DFT results

r2SCAN+rVV10 predicts that a neutral Sb vacancy in Ca5Al2Sb6 (Pbam) (Sb-rich) has a formation energy of 1.50 eV.

DFT-r2SCAN predicts that Mg₃Nb₂O₈ (R-3m) has a shear modulus of 60 GPa and a Young's modulus of 155 GPa.